DFT results

Task: estimate the r2SCAN+rVV10 result for the (11-1) GeSi2S6 surface (C2/c, #15).
Answer: electron affinity (semilocal DFT) 4.24 eV and VBM depth below vacuum (semi-local functional) 6.31 eV

Q: What does DFT (r2SCAN) give for chalcopyrite CuAlSe2 (I-42d, #122)?
A: The ρ is 4.78 g cm⁻³, the energy relative to competing phases is -38 meV per atom and the crystal binding energy relative to isolated atoms is 3.90 eV atom⁻¹.
Experiment gives it a density of 4.69 g/cm³ (chalcopyrite, 298 K).

Task: estimate the r2SCAN+rVV10 result for Sr3WO6 (R-3, #148).
Answer: average volume per atom 15 Å^3/atom

Task: estimate the DFT (r2SCAN) result for Ti2Ga (P63/mmc, #194).
Answer: ρ 5.68 g cm⁻³, energy relative to competing phases -6 meV per atom, crystal binding energy relative to isolated atoms 4.53 eV atom⁻¹ and Fermi-level density of states 0.70 per eV per atom